Simulation summary

At the DFT (r2SCAN) level, Rh2Ni3 (I4/mmm, tetragonal) shows an a-axis length of 2.599 Å, a c-axis length of 17.90 Å, a theoretical density of 10.49 g/cc and an average nearest-neighbor distance of 2.542 Å. At the EAM (force field) level, Au3Cu (Pm-3m, cubic) ((110) plane strained biaxially by -2%) shows an energy relative to the unstrained structure of 6.861 meV per atom and a half-trace of the in-plane stress tensor (compression negative) of -3.280 GPa. According to PET-OMat-S+D3(BJ) (machine-learned potential), Cu2Ga2STe3 (C2) (+5.4% shear strain between [100] and [010]) has a lowest zone-centre optic mode frequency (negative when imaginary) of 52.42 cm-1. According to DFT (PBEsol), La2Ge2S (R-3m, rhombohedral) has an average volume per atom of 23.8 Å3/atom. At the DFT-LDA level, Cd2Mg2SSe3 (Amm2) shows an orientationally averaged effective hole mass (harmonic average) of 0.335 m_e. According to r²SCAN+D3(BJ), Al2SnSe (I-42d, tetragonal) has an average volume per atom of 26.5 Å3/atom. At the HSE06+D3 level, LaFBr2 (P63/mmc, hexagonal) (remark: without LO-TO splitting) shows a highest-frequency Γ mode without LO–TO splitting of 302 cm-1. According to DFT (r2SCAN), MoCu4 (I4/mmm, tetragonal) has a phonon-induced electrical resistivity parallel to the basal plane at 300 K of 6.280 μΩ·cm, a ρph(300 K) along c of 15.36 μΩ·cm, an e-ph coupling constant of 0.327 and an average distance an electron travels between collisions at 300 K of 15.55 nm. At the DFT (PBEsol) level, RbRhO2 (R-3m, rhombohedral) (remark: without LO-TO splitting) shows a highest-frequency Γ mode without LO–TO splitting of 497 cm-1. At the WC level, Pb3Sn2Se2Te3 (R3m, rhombohedral) shows a formation energy of -0.44 eV atom⁻¹. At the MACE-MPA-0 (machine-learned potential) level, In2Al2PSb2As (Pmm2) shows an average volume per atom of 28.5 Å3/atom. At the DFT (PBEsol) level, SrLaYAg (P4mm, tetragonal) shows a formation energy of -0.09 eV atom⁻¹. According to PET-MAD-S 1.6 (machine-learned potential), Mg3NBi (Pm-3m) has a lowest zone-centre optic mode frequency (negative when imaginary) of 141.9 cm-1, a mean phonon thermal conductivity κph at a temperature of 300 K of 5.995 W m-1 K-1 and an average κL at 300 K (isotopically pure) of 6.104 W m-1 K-1. According to HSE06+D3(BJ), In2SeS (Cm, monoclinic) has a computed minimum direct band gap of 2.181 eV. At the mBEEF level, NaCa2PO (P4/mmm) shows an effective mass of electrons of 0.32 m_e. According to PET-OMat-S (machine-learned potential), Sc2NbZn (P4/mmm, tetragonal) ((100) plane strained biaxially by -3.6%) has a lowest zone-centre optic mode frequency (negative when imaginary) of 117.6 cm-1.